{"compound": "Cs2LiVS4", "space_group": "Fddd, #70", "system": "conduction electrons", "method": "r2SCAN + SOC", "Seebeck coefficient at 900 K (doping 1e+18 per cm³) [μV/K]": -733, "Seebeck coefficient at 900 K (doping 1e+19 per cm³) [μV/K]": -535, "Seebeck coefficient at 900 K (doping 1e+20 per cm³) [μV/K]": -339, "Seebeck coefficient at 900 K (doping 1e+21 per cm³) [μV/K]": -160}
{"compound": "MgZnSe2", "space_group": "I-42d", "method": "r2SCAN+rVV10", "highest mode slope [cm-1/GPa]": 7.0, "highest mode Gruneisen parameter": 1.38, "least Gruneisen parameter of modes from 50 cm-1": -1.6, "bulk modulus [GPa]": 59}